Q: What does r2SCAN give for the Y–vacancy complex (Y$_{Ca}$–Vac$_{F}$) in CaF$_2$ (Fm-3m, No. 225) (charge 0, atom: F with 1 Y at 2.32 Å and 3 Ca at 2.40 to 2.41 Å, 2.3 Å from the defect)?
A: The net Bader charge on F in the ground state is -0.85 e and the Δq$_{Bader}$(F) relative to the pristine bulk is 0.00 e.